Computed values

Si(111) surface with each topmost Si atom bonded to one H atom, etch step (*Si)Si(OH)3 + H2O(g) + NH3(g) → *SiH + NH3(g) + Si(OH)4(g) (H2O breaking the last Si-Si back bond, with NH3 as the proton's relay; once the site has reacted with 2 H2O), lateral cell size: 1.15 nm² by r²SCAN+rVV10 (remark: may include the relief of strain in an etched pit) => zero-point correction ΔE_ZPE to the energy of reaction from isolated reactants to isolated products 0.00 eV